At the r2SCAN+U level, Cu3O14P4Zn [P21/c, No. 14] shows an electron occupation of the 2p subshell per oxygen atom of 5.1 and a centre of gravity of the occupied O 2p states with respect to the top of the valence band of -3.15 eV. At the r2SCAN+U+rVV10 level, Br4Fe3O4Sb2 [Cmce, No. 64] shows an electron occupation of the 3d subshell per iron atom of 6.2, a centre of gravity of the occupied Fe 3d states with respect to the top of the valence band of -3.23 eV, an electron occupation of the 5s subshell per antimony atom of 1.6, a centre of gravity of the occupied Sb 5s states with respect to the top of the valence band of -6.76 eV, an electron occupation of the 5p subshell per antimony atom of 1.5 and a centre of gravity of the occupied Sb 5p states with respect to the top of the valence band of -4.08 eV. According to r2SCAN meta-GGA, Ag2F8HgTc [P2/m, No. 10] has an electron occupation of the 4d subshell per silver atom of 9.9, a centre of gravity of the occupied Ag 4d states with respect to the top of the valence band of -0.99 eV, an electron occupation of the 5d subshell per mercury atom of 9.8, a centre of gravity of the occupied Hg 5d states with respect to the top of the valence band of -5.86 eV, an electron occupation of the 4d subshell per technetium atom of 4.5 and a centre of gravity of the occupied Tc 4d states with respect to the top of the valence band of -3.57 eV. At the r2SCAN meta-GGA level, AlGaSc [Pnma, No. 62] shows an electron occupation of the 3d subshell per scandium atom of 1.9, an occupied Sc 3d band center relative to the Fermi level of -1.65 eV, an electron occupation of the 4s subshell per gallium atom of 1.1, an occupied Ga 4s band center relative to the Fermi level of -7.04 eV, an electron occupation of the 4p subshell per gallium atom of 2.6 and an occupied Ga 4p band center relative to the Fermi level of -3.08 eV. At the r2SCAN meta-GGA level, Au4Ca2GeZn3 [P-4m2, No. 115] shows an electron occupation of the 5d subshell per gold atom of 9.8, an occupied Au 5d band center relative to the Fermi level of -5.02 eV, an electron occupation of the 3d subshell per zinc atom of 10, an occupied Zn 3d band center relative to the Fermi level of -7.62 eV, an electron occupation of the 4s subshell per germanium atom of 1.7 and an occupied Ge 4s band center relative to the Fermi level of -8.67 eV. According to r2SCAN meta-GGA, InRu2Ta [P4/mmm, No. 123] has an electron occupation of the 5p subshell per indium atom of 2.2 and an occupied In 5p band center relative to the Fermi level of -4.01 eV. At the r2SCAN meta-GGA level, CNTi4 [P2/m, No. 10] shows an electron occupation of the 3d subshell per titanium atom of 2.7, an occupied Ti 3d band center relative to the Fermi level of -1.95 eV, an electron occupation of the 2p subshell per carbon atom of 3.4, an occupied C 2p band center relative to the Fermi level of -3.50 eV, an electron occupation of the 2p subshell per nitrogen atom of 4.2 and an occupied N 2p band center relative to the Fermi level of -5.18 eV. At the r2SCAN+U level, NpO4U [R-3m, No. 166] shows an electron occupation of the 5f subshell per neptunium atom of 3.7, a centre of gravity of the occupied Np 5f states with respect to the top of the valence band of -1.76 eV, an electron occupation of the 2p subshell per oxygen atom of 4.7 and a centre of gravity of the occupied O 2p states with respect to the top of the valence band of -4.15 eV. At the r2SCAN meta-GGA level, SrLaAuZn [F-43m] shows an electron occupation of the 3d subshell per zinc atom of 10 and an occupied Zn 3d band center relative to the Fermi level of -7.30 eV. According to r2SCAN meta-GGA, Ta2O5 [P2/m] has an electron occupation of the 5d subshell per tantalum atom of 2.3, a centre of gravity of the occupied Ta 5d states with respect to the top of the valence band of -4.26 eV, an electron occupation of the 2p subshell per oxygen atom of 4.9 and a centre of gravity of the occupied O 2p states with respect to the top of the valence band of -2.88 eV. At the r2SCAN meta-GGA level, Sr3TcN3 [R-3] shows an electron occupation of the 4d subshell per technetium atom of 5.3, an occupied Tc 4d band center relative to the Fermi level of -4.80 eV, an electron occupation of the 2p subshell per nitrogen atom of 4.4 and an occupied N 2p band center relative to the Fermi level of -4.00 eV. According to r2SCAN meta-GGA, IrRh5S8 [F-43m, No. 216] has an electron occupation of the 4d subshell per rhodium atom of 7.9, an occupied Rh 4d band center relative to the Fermi level of -2.97 eV, an electron occupation of the 5d subshell per iridium atom of 7.7, an occupied Ir 5d band center relative to the Fermi level of -3.30 eV, an electron occupation of the 3p subshell per sulfur atom of 4.3 and an occupied S 3p band center relative to the Fermi level of -4.75 eV. According to r2SCAN+U, CoF4K [Cmcm, No. 63] has an electron occupation of the 3p subshell per potassium atom of 6.0, a centre of gravity of the occupied K 3p states with respect to the top of the valence band of -9.63 eV, an electron occupation of the 3d subshell per cobalt atom of 6.6, a centre of gravity of the occupied Co 3d states with respect to the top of the valence band of -4.21 eV, an electron occupation of the 2p subshell per fluorine atom of 5.7 and a centre of gravity of the occupied F 2p states with respect to the top of the valence band of -1.99 eV. According to r2SCAN meta-GGA, Ga4Pd3Zr2 [Cmce, No. 64] has an electron occupation of the 4p subshell per gallium atom of 2.2 and an occupied Ga 4p band center relative to the Fermi level of -3.29 eV. At the r2SCAN meta-GGA level, CuRh2Sn [P4/mmm, No. 123] shows an electron occupation of the 5p subshell per tin atom of 2.6 and an occupied Sn 5p band center relative to the Fermi level of -4.48 eV. According to r2SCAN+rVV10, Ag3Br8Zr [R-3m, No. 166] has an electron occupation of the 4d subshell per silver atom of 9.8, an occupied Ag 4d band center relative to the Fermi level of -2.65 eV, an electron occupation of the 4d subshell per zirconium atom of 2.5, an electron occupation of the 4p subshell per bromine atom of 5.4 and an occupied Br 4p band center relative to the Fermi level of -2.53 eV.